We ran r2SCAN+rVV10 on CoZn3Te4 (P-43m) and found that its magnetic moment is 0.00 μB per atom.
We ran r²SCAN on Hf3H8 (R-3m) and found that its magnetic moment is 0.00 μB per atom.
We ran HSE06 on CaTiSiO5 (C2/c) and found that its magnetic moment is 0.00 μB per atom.
We ran r²SCAN on Sc3P2S (P-3m1) and found that its magnetic moment is 0.00 μB per atom.
When W-phase Zn2MgY is calculated with r²SCAN, the magnetic moment is 0.00 μB per atom.
When Ba3Mg4Cd2As6 (I4/mmm) is calculated with HSE06+D3, the magnetic moment is 0.00 μB per atom.
When BiSr6S2ClF10 (I4mm) is calculated with r2SCAN+rVV10, the magnetic moment is 0.00 μB per atom.
We ran r2SCAN+rVV10 on Ga2La2Te (R-3m) and found that its magnetic moment is 0.00 μB per atom.
When Be31ZnO32 (P3m1) is calculated with r²SCAN, the magnetic moment is 0.00 μB per atom.
When VO2 (I-4m2) is calculated with r²SCAN, the magnetic moment is 0.00 μB per atom.
When PbTe (P63/mmc) is calculated with r2SCAN+rVV10, the magnetic moment is 0.00 μB per atom.
When RuP3 (Im-3) is calculated with r²SCAN, the magnetic moment is 0.00 μB per atom.
We ran r2SCAN+rVV10 on Rb4ThSe8 (I-4) and found that its magnetic moment is 0.00 μB per atom.
When Au2Pd5O8 (C2/m) is calculated with r²SCAN, the magnetic moment is 0.00 μB per atom.
We ran r²SCAN on Os2BaSi2 (I4/mmm) and found that its magnetic moment is 0.00 μB per atom.
When La2Pd11Ga3Th4O10 (Cmce) is calculated with r²SCAN, the magnetic moment is 0.00 μB per atom.
We ran r²SCAN on Sn2Cd2GeTe3Se2 (R3m) and found that its magnetic moment is 0.00 μB per atom.
When SF7B (Pnma) is calculated with rev-vdW-DF2, the magnetic moment is 0.00 μB per atom.
When ZnB2Se4 (I-4) is calculated with r²SCAN, the magnetic moment is 0.00 μB per atom.
We ran r2SCAN+rVV10 on BiLaSb (I4/mmm) and found that its magnetic moment is 0.00 μB per atom.
We ran r²SCAN on PbCoNb (F-43m) and found that its magnetic moment is 0.00 μB per atom.
We ran PBEsol on MgTi4N4 (I4/mmm) and found that its magnetic moment is 0.00 μB per atom.
When GeAs (Pnnm) is calculated with HSE06, the magnetic moment is 0.00 μB per atom.
When calcite-type GaBO3 is calculated with r²SCAN, the magnetic moment is 0.00 μB per atom.